First-principles data

Calculations on magnesium-site silver in MgSc$_{2}$Ni in P4/mmm (1 in 8) with r²SCAN+SOC yield a DOS within ~0.4 eV of E$_{F}$ of 0.715 states/eV per atom.

With optB88-vdW, we obtain for Ca4La3YIr4Zn4 in C2 a DOS within ~0.4 eV of E$_{F}$ of 0.651 states/eV per atom.

With HSE06 hybrid DFT, we obtain for copper-site nickel in Rh$_{4}$CuAl$_{3}$ in Pmmm (1 in 4) a DOS within ~0.4 eV of E$_{F}$ of 0.278 states/eV per atom.

With rev-vdW-DF2, we obtain for vanadium(IV) sulfide in P6$_{3}$mc a DOS within ~0.4 eV of E$_{F}$ of 0.610 states/eV per atom.

With r2SCAN meta-GGA, we obtain for Sr$_{7}$Pd$_{2}$Ag$_{2}$ in Imm2 a DOS within ~0.4 eV of E$_{F}$ of 0.585 states/eV per atom.

With BLYP, we obtain for Se substituting for S (3-fold site) in Mo4GaS8 in F-43m (12.5% Se) (remark: doubtful: the cells may differ in a second way, such as a distortion that only some of them made, so their differences needn't come from the stated change) a DOS within ~0.4 eV of E$_{F}$ of 0.513 states/eV per atom.

With r2SCAN meta-GGA, we obtain for silver-site platinum (site 2 of 2) in LaAg$_{4}$In$_{8}$ in C2/m (25% Pt) a DOS within ~0.4 eV of E$_{F}$ of 0.332 states/eV per atom.

Calculations on Zr2Co6B in Fm-3m with r²SCAN+rVV10 yield a DOS within ~0.4 eV of E$_{F}$ of 0.392 states/eV per atom, a spin polarisation near the Fermi level of -54.22 % and a maximum local spin moment of 0.724 μB.

With DFT (PBEsol), we obtain for a neutral vacancy on the gold sublattice (4-fold site) in Sr$_{2}$MgAu$_{3}$Al$_{4}$ in P$\bar{4}$m2 (30-atom cell) a DOS within ~0.4 eV of E$_{F}$ of 0.508 states/eV per atom.

Calculations on InBi$_{4}$Se$_{7}$ in P$\bar{3}$m1 with rVV10 yield a DOS within ~0.4 eV of E$_{F}$ of 0.243 states/eV per atom.

Calculations on BaCa$_{2}$ScTi$_{2}$O$_{9}$ in P$\bar{3}$m1 with r2SCAN meta-GGA (remark: doubtful) yield a DOS within ~0.4 eV of E$_{F}$ of 0.418 states/eV per atom.

Calculations on a neutral vacancy on the magnesium sublattice (10-fold site) in Ba$_{2}$Mg$_{17}$ in R$\bar{3}$m (38-atom cell) with DFT (PBEsol) yield a DOS within ~0.4 eV of E$_{F}$ of 0.542 states/eV per atom.

Calculations on vanadium-site tin in corundum-type divanadium trioxide in R$\bar{3}$c (1 in 16) with DFT (PBEsol) (remark: doubtful: the cells may be in different spin or electronic states, so their differences needn't come from the stated change) yield a DOS within ~0.4 eV of E$_{F}$ of 0.667 states/eV per atom, a spin polarisation near the Fermi level of 29.46 %, a net spin magnetic moment per cell of 8.983 μB and a maximum local spin moment of 1.155 μB.

Calculations on silicon-site tin in La$_{2}$Fe$_{2}$GeSi in P4mm (1 in 4) with BEEF-vdW yield a DOS within ~0.4 eV of E$_{F}$ of 0.926 states/eV per atom.

With HSE06 hybrid DFT, we obtain for Au substituting for Ag in LaRhAgGa2 in Cmme (1 in 6) a DOS within ~0.4 eV of E$_{F}$ of 0.425 states/eV per atom.

With r2SCAN meta-GGA, we obtain for a neutral vacancy on the copper sublattice (site 2 of 7) in AuCu$_{14}$Al in Amm2 (48-atom cell) a DOS within ~0.4 eV of E$_{F}$ of 0.301 states/eV per atom.

Calculations on copper-site palladium (13-fold site) in Ni$_{2}$Cu$_{7}$ in P$\bar{6}$2m (7.14% Pd) with r²SCAN+rVV10 yield a DOS within ~0.4 eV of E$_{F}$ of 0.649 states/eV per atom.

Calculations on titanium-site zirconium in TiNb$_{3}$ in P4/mmm (1 in 8) with r2SCAN meta-GGA yield a DOS within ~0.4 eV of E$_{F}$ of 1.484 states/eV per atom.

With HSE06+D3(BJ), we obtain for tellurium-site selenium in PtTe in R$\bar{3}$m (1 in 26) a DOS within ~0.4 eV of E$_{F}$ of 0.365 states/eV per atom.

With HSE06 hybrid DFT, we obtain for a neutral vacancy on the titanium sublattice (site 1 of 2) in Ti$_{2}$PdSi$_{2}$ in C2/m (30-atom cell) a DOS within ~0.4 eV of E$_{F}$ of 0.422 states/eV per atom.

Calculations on Sc$_{3}$Si$_{2}$ in P4/mbm with HISS yield a DOS within ~0.4 eV of E$_{F}$ of 0.564 states/eV per atom.

Calculations on CaRu$_{2}$BSnSi in P4mm with DFT (PBEsol) yield a DOS within ~0.4 eV of E$_{F}$ of 0.309 states/eV per atom and an energy of mixing ΔE$_{mix}$ (reference states: CaRu$_{2}$BSi$_{2}$ and CaRu$_{2}$BSn$_{2}$, both in space group P4/mmm) of -33.66 meV/atom.

With vdW-DF2, we obtain for TaNbMo12 in R-3 a DOS within ~0.4 eV of E$_{F}$ of 0.593 states/eV per atom.

Calculations on a neutral interstitial carbon atom in Mg$_{14}$NiSn in P$\bar{6}$m2 (32-atom cell) with DFT-LDA (remark: doubtful: the cells may differ in a second way, such as a distortion that only some of them made, so their differences needn't come from the stated change) yield a DOS within ~0.4 eV of E$_{F}$ of 0.343 states/eV per atom.

Calculations on Ir substituting for Pt (site 3 of 5) in Mn3Pt12Ga in P4/mmm (8.33% Ir) with DFT-LDA yield a DOS within ~0.4 eV of E$_{F}$ of 0.785 states/eV per atom, a spin polarisation near the Fermi level of 33.88 %, a net spin magnetic moment per cell of 11.72 μB and a maximum local spin moment of 3.682 μB.

With DFT (PBEsol), we obtain for a neutral vacancy on the tin sublattice in SnGe$_{3}$ in I$\bar{4}$2d (32-atom cell) a DOS within ~0.4 eV of E$_{F}$ of 0.248 states/eV per atom.

Calculations on a neutral vacancy on the strontium sublattice (15-fold site) in Sr$_{3}$Zn$_{3}$Al in P$\bar{1}$ (28-atom cell) with HISS yield a DOS within ~0.4 eV of E$_{F}$ of 0.530 states/eV per atom.

Calculations on Ca$_{2}$LaYGa$_{4}$Si$_{3}$Ge in Cm with DFT (PBEsol) yield a DOS within ~0.4 eV of E$_{F}$ of 0.361 states/eV per atom and an energy of mixing ΔE$_{mix}$ (reference states: Ca$_{2}$LaYGa$_{4}$Si$_{4}$ and Ca$_{2}$LaYGa$_{4}$Ge$_{4}$, both in space group C2/m) of 1.959 meV/atom.

Calculations on CaTi2Ga4 in I4/mmm with DFT-LDA yield a DOS within ~0.4 eV of E$_{F}$ of 0.683 states/eV per atom.

Calculations on Fe15GaGe4 in P4/mmm with v2-sregTM yield a DOS within ~0.4 eV of E$_{F}$ of 0.639 states/eV per atom, a spin polarisation near the Fermi level of -26.07 % and a maximum local spin moment of 2.386 μB.

Calculations on a neutral gallium-on-magnesium antisite (next to 1 Ga, 10 Mg and 1 Mn) in Mg$_{14}$MnGa in P$\bar{6}$m2 (48-atom cell) with r2SCAN meta-GGA yield a DOS within ~0.4 eV of E$_{F}$ of 0.392 states/eV per atom, a spin polarisation near the Fermi level of -16.84 % and a maximum local spin moment of 4.367 μB.

With r2SCAN meta-GGA, we obtain for calcium-site sodium in CaFePN in P4/nmm (1 in 8) a DOS within ~0.4 eV of E$_{F}$ of 0.307 states/eV per atom.